Calculated properties

With r²SCAN, we obtain for orthorhombic HfTi<sub>2</sub>Mo (Immm, #71) a Hf 5d contribution to N(E<sub>F</sub>) in states per eV per Hf atom of 0.69, a Ti 3d contribution to N(E<sub>F</sub>) in states per eV per Ti atom of 1.07 and a Mo 4d contribution to N(E<sub>F</sub>) in states per eV per Mo atom of 0.52.
Calculations on PdAu14In (Amm2) with r²SCAN yield a Pd 4d contribution to N(E<sub>F</sub>) in states per eV per Pd atom of 0.32, an Au 5d contribution to N(E<sub>F</sub>) in states per eV per Au atom of 0.088, an In 5s contribution to N(E<sub>F</sub>) in states per eV per In atom of 0.099 and an In 5p contribution to N(E<sub>F</sub>) in states per eV per In atom of 0.51.
With r²SCAN, we obtain for monoclinic Zr<sub>4</sub>Ni<sub>2</sub>Al<sub>5</sub> (P2/m, #10) a Zr 4d contribution to N(E<sub>F</sub>) in states per eV per Zr atom of 0.68, a Ni 3d contribution to N(E<sub>F</sub>) in states per eV per Ni atom of 0.39 and an Al 3p contribution to N(E<sub>F</sub>) in states per eV per Al atom of 0.24.
Calculations on Co2P (Pnma) with r²SCAN yield a Co 3d contribution to N(E<sub>F</sub>) in states per eV per Co atom of 0.33 and a P 3p contribution to N(E<sub>F</sub>) in states per eV per P atom of 0.059.
Calculations on orthorhombic Ba<sub>3</sub>Ga<sub>3</sub>Si<sub>2</sub> (Cmcm, #63) with r²SCAN yield a Ba 5d contribution to N(E<sub>F</sub>) in states per eV per Ba atom of 0.38, a Ga 4s contribution to N(E<sub>F</sub>) in states per eV per Ga atom of 0.024, a Ga 4p contribution to N(E<sub>F</sub>) in states per eV per Ga atom of 0.25 and a Si 3p contribution to N(E<sub>F</sub>) in states per eV per Si atom of 0.12.
Calculations on Ag4Al (P213) with r²SCAN yield an Ag 4d contribution to N(E<sub>F</sub>) in states per eV per Ag atom of 0.041 and an Al 3p contribution to N(E<sub>F</sub>) in states per eV per Al atom of 0.49.
With r²SCAN, we obtain for monoclinic HfZr<sub>2</sub>Pd<sub>2</sub>Cu<sub>2</sub>As<sub>4</sub> (Pm, #6) a Hf 5d contribution to N(E<sub>F</sub>) in states per eV per Hf atom of 0.79, a Zr 4d contribution to N(E<sub>F</sub>) in states per eV per Zr atom of 0.85, a Pd 4d contribution to N(E<sub>F</sub>) in states per eV per Pd atom of 0.24, a Cu 3d contribution to N(E<sub>F</sub>) in states per eV per Cu atom of 0.097, an As 4s contribution to N(E<sub>F</sub>) in states per eV per As atom of 0.015 and an As 4p contribution to N(E<sub>F</sub>) in states per eV per As atom of 0.16.
Calculations on Y4ZrRh5 (P4/mmm) with r²SCAN yield an Y 4d contribution to N(E<sub>F</sub>) in states per eV per Y atom of 0.32, a Zr 4d contribution to N(E<sub>F</sub>) in states per eV per Zr atom of 0.58 and a Rh 4d contribution to N(E<sub>F</sub>) in states per eV per Rh atom of 0.46.
Calculations on Sn6As2Te3S (C2/m) with r2SCAN+rVV10 yield a S 3p contribution to N(E<sub>F</sub>) in states per eV per S atom of 0.18.
With r²SCAN, we obtain for LaIrGeSi2 (I4mm) a La 5d contribution to N(E<sub>F</sub>) in states per eV per La atom of 0.22, a La 4f contribution to N(E<sub>F</sub>) in states per eV per La atom of 0.10, an Ir 5d contribution to N(E<sub>F</sub>) in states per eV per Ir atom of 0.25, a Ge 4s contribution to N(E<sub>F</sub>) in states per eV per Ge atom of 0.010, a Ge 4p contribution to N(E<sub>F</sub>) in states per eV per Ge atom of 0.30 and a Si 3p contribution to N(E<sub>F</sub>) in states per eV per Si atom of 0.16.
With r²SCAN, we obtain for ZrTi2Fe (P4/mmm) a Zr 4d contribution to N(E<sub>F</sub>) in states per eV per Zr atom of 1.26, a Ti 3d contribution to N(E<sub>F</sub>) in states per eV per Ti atom of 1.10 and a Fe 3d contribution to N(E<sub>F</sub>) in states per eV per Fe atom of 0.48.
Calculations on triclinic V<sub>2</sub>Te<sub>3</sub> (P-1, #2) with r²SCAN yield a V 3d contribution to N(E<sub>F</sub>) in states per eV per V atom of 0.44, a Te 5s contribution to N(E<sub>F</sub>) in states per eV per Te atom of 0.005 and a Te 5p contribution to N(E<sub>F</sub>) in states per eV per Te atom of 0.12.
Calculations on orthorhombic Co<sub>6</sub>GeB<sub>2</sub> (Immm, #71) with r²SCAN yield a Co 3d contribution to N(E<sub>F</sub>) in states per eV per Co atom of 0.88, a Ge 4s contribution to N(E<sub>F</sub>) in states per eV per Ge atom of 0.026, a Ge 4p contribution to N(E<sub>F</sub>) in states per eV per Ge atom of 0.20 and a B 2p contribution to N(E<sub>F</sub>) in states per eV per B atom of 0.18.
Calculations on orthorhombic Gd<sub>2</sub>RuB<sub>6</sub> (Pbam, #55) with r²SCAN yield a Gd 5d contribution to N(E<sub>F</sub>) in states per eV per Gd atom of 0.11, a Gd 4f contribution to N(E<sub>F</sub>) in states per eV per Gd atom of 0.009, a Ru 4d contribution to N(E<sub>F</sub>) in states per eV per Ru atom of 0.13 and a B 2p contribution to N(E<sub>F</sub>) in states per eV per B atom of 0.032.
With r²SCAN, we obtain for tetragonal Sr<sub>2</sub>RhPd<sub>4</sub>Sb<sub>3</sub> (P-4m2, #115) a Sr 4d contribution to N(E<sub>F</sub>) in states per eV per Sr atom of 0.36, a Rh 4d contribution to N(E<sub>F</sub>) in states per eV per Rh atom of 2.01, a Pd 4d contribution to N(E<sub>F</sub>) in states per eV per Pd atom of 0.45, a Sb 5s contribution to N(E<sub>F</sub>) in states per eV per Sb atom of 0.048 and a Sb 5p contribution to N(E<sub>F</sub>) in states per eV per Sb atom of 0.62.
Calculations on Ag4Al7 (Cm) with r²SCAN yield an Ag 4d contribution to N(E<sub>F</sub>) in states per eV per Ag atom of 0.061 and an Al 3p contribution to N(E<sub>F</sub>) in states per eV per Al atom of 0.24.
With r²SCAN, we obtain for hexagonal ZrPdIn (P6<sub>3</sub>/mmc, #194) a Zr 4d contribution to N(E<sub>F</sub>) in states per eV per Zr atom of 0.78, a Pd 4d contribution to N(E<sub>F</sub>) in states per eV per Pd atom of 0.20, an In 5s contribution to N(E<sub>F</sub>) in states per eV per In atom of 0.061 and an In 5p contribution to N(E<sub>F</sub>) in states per eV per In atom of 0.35.
Calculations on orthorhombic Ba<sub>2</sub>Ga<sub>3</sub>Ge (Fmmm, #69) with r²SCAN yield a Ba 5d contribution to N(E<sub>F</sub>) in states per eV per Ba atom of 0.45, a Ga 4s contribution to N(E<sub>F</sub>) in states per eV per Ga atom of 0.003, a Ga 4p contribution to N(E<sub>F</sub>) in states per eV per Ga atom of 0.26, a Ge 4s contribution to N(E<sub>F</sub>) in states per eV per Ge atom of 0.003 and a Ge 4p contribution to N(E<sub>F</sub>) in states per eV per Ge atom of 0.22.
With r²SCAN, we obtain for tetragonal CaSc<sub>2</sub>GaO (P4/mmm, #123) a Ca 3d contribution to N(E<sub>F</sub>) in states per eV per Ca atom of 0.26, a Sc 3d contribution to N(E<sub>F</sub>) in states per eV per Sc atom of 0.92, a Ga 4s contribution to N(E<sub>F</sub>) in states per eV per Ga atom of 0.003, a Ga 4p contribution to N(E<sub>F</sub>) in states per eV per Ga atom of 0.013 and an O 2p contribution to N(E<sub>F</sub>) in states per eV per O atom of 0.020.
With r²SCAN, we obtain for ZrPtZn (Pnma) a Zr 4d contribution to N(E<sub>F</sub>) in states per eV per Zr atom of 0.97, a Pt 5d contribution to N(E<sub>F</sub>) in states per eV per Pt atom of 0.18 and a Zn 3d contribution to N(E<sub>F</sub>) in states per eV per Zn atom of 0.012.
Calculations on orthorhombic Rh<sub>6</sub>IrPt<sub>5</sub> (Immm, #71) with r²SCAN yield a Rh 4d contribution to N(E<sub>F</sub>) in states per eV per Rh atom of 1.62, an Ir 5d contribution to N(E<sub>F</sub>) in states per eV per Ir atom of 1.40 and a Pt 5d contribution to N(E<sub>F</sub>) in states per eV per Pt atom of 1.21.
Calculations on Hf (Fm-3m) with r²SCAN yield a Hf 5d contribution to N(E<sub>F</sub>) in states per eV per Hf atom of 1.11.
Calculations on Lu2NiSn6 (Cmmm) with r²SCAN yield a Lu 5d contribution to N(E<sub>F</sub>) in states per eV per Lu atom of 0.43, a Lu 4f contribution to N(E<sub>F</sub>) in states per eV per Lu atom of 0.002, a Ni 3d contribution to N(E<sub>F</sub>) in states per eV per Ni atom of 0.24, a Sn 5s contribution to N(E<sub>F</sub>) in states per eV per Sn atom of 0.036 and a Sn 5p contribution to N(E<sub>F</sub>) in states per eV per Sn atom of 0.23.
With r²SCAN, we obtain for Sr2CdZn4Sn3 (P-4m2) a Sr 4d contribution to N(E<sub>F</sub>) in states per eV per Sr atom of 0.33, a Cd 4d contribution to N(E<sub>F</sub>) in states per eV per Cd atom of 0.009, a Zn 3d contribution to N(E<sub>F</sub>) in states per eV per Zn atom of 0.009, a Sn 5s contribution to N(E<sub>F</sub>) in states per eV per Sn atom of 0.025 and a Sn 5p contribution to N(E<sub>F</sub>) in states per eV per Sn atom of 0.39.